First-principles data

When a surface Hf atom (bonded to 3 O and 4 F, and to C of the adsorbate; 2.2 Å below the adsorbate-free surface's top heavy atom) beside intact adsorbed InMe3 on F-terminated m-HfO2(-111) (18.3 F nm⁻²) (coverage = 0.76/nm2) is calculated with PBEsol ΔSCF on r²SCAN+rVV10 geometries (remark: its lab check passed, but had no case like this; the surface is metastable, as it has a lower form; partly dissociated, with a bond stretched by over 18%; at best metastable, as a reacted form is lower; a bond of the surface opens; less sure for a transition metal in a compound), the core-level Hf 4f7/2 binding-energy shift (relative to the substrate's own line) is 0.49 eV.